Computed values

r²SCAN+rVV10 gives the etch step ClF3(g) → ClF2 (on 1 In and 1 O) + F (on 2 In) (ClF3 breaking its Cl-F bond) on bare bixbyite In2O3(111) (1.78 nm² cell) (remark: charges from the smooth valence density) a total Bader charge of the atoms that came from the gas (at the transition state) of -0.59 e and a total Bader charge of the atoms that came from the gas (with the products adsorbed) of -0.70 e.
r²SCAN+rVV10 predicts that the etch step *ZnF2 + HCl(g) → *ZnF2-Cl + H (on 1 O), where Cl is shared with Zn (HCl splitting its H-Cl bond) on wurtzite-phase ZnO(10-10) after fluorination, at 11.9 F per nm² (lateral cell size: 1.34 nm²) (remark: the surface is metastable, as it has a lower form; charges from the smooth valence density) has a total Bader charge of the atoms that came from the gas (with the products adsorbed) of 0.03 e.
r²SCAN+rVV10 predicts that the etch step Cl2(g) → Cl (on 1 O and 2 Zr) + Cl (on 1 Zr) (Cl2 breaking its Cl-Cl bond) on bare m-ZrO2(001) (lateral cell size: 1.07 nm²) (remark: the molecule's bond ends only stretched, and its full parting wasn't followed; the surface is metastable, as it has a lower form; charges from the smooth valence density) has a total Bader charge of the atoms that came from the gas (with the products adsorbed) of -0.45 e.
r²SCAN+rVV10 predicts that the etch step *AlBr + HBr(g) → *AlBr-Br + H (on 1 Br) (HBr splitting its H-Br bond; once the site has reacted with 1 HBr) on pristine amorphous Al2O3 (Al site with starting neighbours O 1.71 Å, O 1.79 Å, O 1.82 Å, Br 2.27 Å, cell area 1.11 nm²) (remark: one patch of a glass that a learned potential made; charges from the smooth valence density) has a total Bader charge of the atoms that came from the gas (at the transition state) of -0.12 e.